Calculated properties

Calculations on Tl3SrMn2Cl9 [P-3m1] with r2SCAN+U+rVV10 yield a calculated minimum direct band gap of 3.97 eV and a calculated fundamental gap including spin–orbit effects of 3.62 eV. With r²SCAN, we obtain for Pd$_{6}$GaGe [P4/mmm, #123] a formation energy from the elements of -0.40 eV/atom. With r²SCAN, we obtain for La$_{2}$YbNbO$_{6}$ [P2$_{1}$/c, #14] an energy above hull (E$_{hull}$) of 68 meV/atom, an energy of cohesion of 6.71 eV/atom, a density ρ of 7.50 g/cm³ and a SOC-corrected formation energy of -3.377 eV/atom. With r2SCAN+rVV10 shifted to the HSE06 gap, we obtain for K$_{2}$HfBr$_{5}$Cl [I4mm, #107] a refractive index at 589 nm (E ⊥ c) of 1.92 and a RI at 589 nm (along c) of 1.90. Calculations on LaZrCu10 [Pmmm] with r²SCAN yield an ε$_{2}$ at 0.5 eV excluding the intraband (Drude) term of 97, an ε$_{2}$ at 0.75 eV excluding the intraband (Drude) term of 64, an ε$_{2}$ at 1 eV excluding the intraband (Drude) term of 40, an ε$_{2}$ at 1.25 eV excluding the intraband (Drude) term of 27, an ε$_{2}$ at 1.5 eV excluding the intraband (Drude) term of 17 and an ε$_{2}$ at 2 eV excluding the intraband (Drude) term of 13. With r²SCAN, we obtain for PtCuAg2 [P4mm] a reflectance at 450 nm of 57 %, a reflectance at 550 nm of 64 %, a reflectance at 633 nm of 64 % and a reflectance at 650 nm of 64 %. Calculations on RbLi3Ta4O12 [Im-3] with r²SCAN yield a m$_{e}$* of 0.58 mₑ. With HSE, we obtain for CaNiF$_{4}$ [C2/c, #15] a calculated bandgap energy of 5.79 eV.